First-principles data

HSE06 on r2SCAN geometries predicts that an O atom (neighbours Ga at 1.82 Å (which has 4 O), Zn at 1.99 Å (3 O), In at 2.11 Å (5 O); 3.1 Å from the defect) at an O vacancy with one H 2.5 Å away (charge 0; as H on metal; the missing O was bonded to 1 Ga and 2 Zn; the metals nearest to the vacant site are Ga at 1.7 Å, Zn at 1.8 Å, Zn at 2.2 Å, Ga at 3.5 Å and Zn at 3.6 Å) in InGaZnO₄ in a low-density amorphous state at 5.24 g/cm³ (remark: a learned potential made the glass; this form is never the stable one in HSE06) has a net s spin on the atom (in its PAW sphere) of 0.005 electrons and a net p spin on the atom (in its PAW sphere) of 0.044 electrons.